{"formula": "LaScCu2O2Te2", "sg": "P4mm", "xc": "DFT (r2SCAN)", "CBM effective mass [mₑ]": 0.87}
{"formula": "Zr4C3N", "sg": "Pm-3m", "xc": "DFT (r2SCAN)", "electrical resistivity at 300 K [μΩ·cm]": 17.6}